Calculated properties

perovskite CaTiO3 with 1 K for Ca and 1 Nb for Ti in 8 formula units (one quasi-random cell, stress-free, space group P1, pseudocubic axes a ≤ b ≤ c) was studied in DFT (LDA) (remark: not checked against measurements; the perovskite cell's tilts and polarity may come from its cation order), where its mean interoctahedral B–X–B bond angle equals 155.0 ° and its largest deviation of α, β or γ from 90° equals 0.9 °.